Q: What does r2SCAN-L give for ZnIrY (100) (Cmcm) (slab thickness = 8.3 Å) (remark: doubtful: it includes the strain energy of another functional's geometry)?
A: The surface energy per unit area is 1.38 J/m^2.

Task: estimate the PET-MAD-S 1.6 (machine-learned potential) result for ZnMo2 (10-10) (P-3m1) (slab thickness = 19.1 Å).
Answer: surface energy per unit area 3.13 J/m^2